compound & system & method & remark & stable charge state q at E$_F$ = E$_V$ (GaAs) [e] & stable charge state for the Fermi level at the GaAs conduction band minimum [e] \\
\hline
Ga vacancy near the Al$_2$O$_3$/Ga-terminated GaAs(001) interface & d = 3.2 Å from interface 1 on the GaAs side, upper GaAs (001) face with cation termination contacting Al$_2$O$_3$, 4×As coordination & HSE06 hybrid DFT & one site in one model; shallow levels aren't counted; includes a wider rearrangement of the stack; the defect moves or rebonds away from this site & 3 & -3 \\
Ga substituting for As near the interface of HfO$_2$ on GaAs(110) & GaAs side of interface 1 (upper (110) face, against HfO$_2$), 1.1 Å deep, coordinated by 3 Ga + 1 Hf & r2SCAN meta-GGA & one site in one model; shallow levels aren't counted & 0.00 & -2 \\
As vacancy near the interface of Al$_{0.25}$Ga$_{0.75}$As strained in-plane to the GaAs(001) lattice & 7.8 Å deep in Al$_{0.25}$Ga$_{0.75}$As from interface 2, site coordinated by 1 Al and 3 Ga & TASK & one site in one model; shallow levels aren't counted & 1 & -3 \\
As vacancy near the interface of In$_{0.5}$Ga$_{0.5}$P strained in-plane to the GaAs(001) lattice & 4.9 Å deep in GaAs, measured from interface 1, 4-fold coordinated by Ga & HSE06 hybrid DFT & one site in one model; shallow levels aren't counted; the defect moves or rebonds away from this site & 1 & -3 \\